Computed values

PET-OMAD-S (machine-learned potential) predicts that tetragonal Ti3GeO8 [P-4m2, tetragonal] has a lattice thermal conductivity at 300 K, averaged over x, y and z of 8.169 W/(m·K), a κ_L (⊥ c, 300 K) of 10.46 W/(m·K), a lattice thermal conductivity κ_L along c at 300 K of 3.576 W/(m·K) and an average κ_L at 300 K (isotopically pure) of 8.214 W/(m·K).